First-principles data

Compound, Case, Functional, Remark, Result
amorphous 2:1:1 indium-gallium-zinc oxide, "Ga atom (bonded to 4 O; 2.78 Å from the defect) at an O vacancy holding one H (charge +1; as H on metal; the missing O was bonded to 2 In and 1 Ga; nearest metals In at 2.1 Å, In at 2.1 Å, Ga at 2.8 Å, Zn at 3.7 Å and Ga at 3.9 Å)", HSE06 on r2SCAN geometries, such values missed their lab check; a learned potential made the glass; includes a lasting rearrangement of the glass, C_Q(⁷¹Ga) -14.1 MHz
amorphous SiO2 with 4.1 OH per nm², "reaction MoOF4 → MoOF3* + F* at a full inhibitor layer of (dimethylamino)trimethylsilane (bound by SiMe3(NMe2) + H* → SiC3H9* + C2H7N; 2.8 per nm²), 1.45 nm² cell, gas at 10 Pa", transition-state theory on HSE06-D3(BJ)//r2SCAN+rVV10, not checked against measurements; an unconfirmed saddle; one patch of a glass that a learned potential made; the slab has a lower form; with estimated vibrations, log10[k(400 °C)/s⁻¹] for the adsorbed precursor state reacting 1.8
isolated neutral He–O atom pair, "collision: head-on, energy: CM frame, electronic state: lowest found", scalar-relativistic ωB97M-V, not checked against measurements, apsis of the collision at 1 eV 1.511 Å; apsis of the collision at 3 eV 0.944 Å; apsis of the collision at 10 eV 0.680 Å; apsis of the collision at 30 eV 0.525 Å; apsis of the collision at 100 eV 0.3703 Å; apsis of the collision at 300 eV 0.2403 Å
amorphous In-Zn mixed oxide with a molar In-to-Zn ratio of 1:5, "O atom (bonded to 1 In and 3 Zn; 3.64 Å from the defect) at an O vacancy (charge +2; the missing O was bonded to 3 In; nearest metals In at 2.1 Å, In at 2.3 Å, In at 2.9 Å, Zn at 2.9 Å and Zn at 3.1 Å)", HSE06 on r2SCAN geometries, such values missed their lab check; a learned potential made the glass; includes a lasting rearrangement of the glass, ¹⁷O C_Q -2.04 MHz
reaction Cu(hfac)2* → Cu(hfac)* + hfac* on Al-terminated θ-CuAl2(001) precovered with 3.8 CH3 per nm², "1.83 nm² cell, hfac: hexafluoroacetylacetonate", harmonic transition-state theory on RPBE//rev-vdW-DF2, "the saddle has no imaginary mode on a rigid slab; the surface itself rearranges; the search may have missed a lower arrangement of the layer; may be too fast, as any rise to the separated fragments isn't counted", "log₁₀ of the reaction probability per gas-surface collision at 300 °C, without blocking by the layer 0.0"
thermal ALD of Al3Sc on Al/Sc-terminated Al3Sc(111) using ScBr3 and then Al(CH3)3, "doses: 10 Pa for 2 s then 100 Pa for 10 s, with 5 s purges", a mean-field microkinetic model on r2SCAN+rVV10//rev-vdW-DF2 (worse than guessing on published processes), "this model missed its lab check; saturation is unsure, as dense layers rebuild the surface; the cycles deposit an excess of the co-reactant's metal, with solid C favoured; the co-reactant alone keeps depositing its own metal", net number of Al atoms deposited per unit area per cycle at 400 °C 10 atoms/nm²; net number of Sc atoms deposited per unit area per cycle at 400 °C 0.00 atoms/nm²
gas-phase ligand-exchange reaction SiHCl3 + Si2H6 → SiH2Cl2 + SiH3SiH2Cl, -, ωB97X-D3(BJ), -, Si–H internuclear separation for the new bond in the first-listed product 1.47 Å; Mayer bond order (MBO) of the newly formed Si–H bond in the first product 0.94; first product's Hirshfeld charge on silicon 0.35 e; length of the newly formed Si–Cl bond in the second product 2.06 Å; Mayer bond order of the new Si-Cl bond in the second product 1.11; Hirshfeld atomic charge of silicon at the reaction centre in the second product 0.25 e
reaction Ru(C2H5)Cp(CO)2* → Ru(C2H5)Cp(CO)* + CO* on Ru(0001) precovered with 7.5 H per nm², 1.59 nm² surface supercell, r2SCAN+rVV10//rev-vdW-DF2, the same calculation in rev-vdW-DF2 missed its lab check on clean surfaces' barriers, "barrier height from the adsorbed reactant to the transition state 0.10 eV; TS energy vs. gas-phase reactant -2.98 eV; transition-state energy relative to that on the clean surface, both referenced to the gas phase 0.19 eV"
amorphous-phase In2O3, "O atom (bonded to 4 In; to 3 In without the defect; 2.72 Å from the defect) at an O vacancy holding one H (charge -1; as H on metal; the missing O was bonded to 3 In; nearest metals In at 1.4 Å, In at 1.9 Å, In at 2.3 Å, In at 3.1 Å and In at 3.8 Å)", DFT (r2SCAN), "such values missed their lab check; a learned potential made the glass; metals trap two of the electrons, and in HSE06 such forms are almost never as stable as charge +1", ¹⁷O C_Q 3.72 MHz; asymmetry parameter η of the electric field gradient tensor 0.52
atomic carbon adsorbed on Al-terminated RuAl(100), -, rev-vdW-DF2, -, net Bader charge of the adsorbate -2.50 e; ΔΦ_ads at an area of 1.07 nm² per adsorbate 0.45 eV; ω_max of the adsorbate (harmonic) 504 cm-1
Mo(CO)4 adsorbed on the Si-terminated (112) surface of tetragonal MoSi2, -, rev-vdW-DF2, "some starts fell apart, so it may be short-lived", nearest-neighbour Mo_ads–Si_surf distance 2.74 Å; shortest adsorbate-surface Mo-Mo bond length 3.16 Å; nearest-neighbour C_ads–Si_surf distance 1.89 Å; nearest-neighbour C_ads–Mo_surf distance 2.13 Å; nearest-neighbour O_ads–Si_surf distance 1.74 Å; length of the longest Mo-C bond within the adsorbed species 2.33 Å
yttrium aluminum garnet (Y3Al5O12), "La_{Y} center, best-case growth conditions for incorporation, μ_La = -8.14 eV and μ_Y = -8.43 eV with the elemental standard states as zero", r2SCAN with HSE06 band edges, the defect may not keep this charge in a larger cell; not checked against measurements, energy of formation for net charge -2 with the electron chemical potential at the VBM 13.99 eV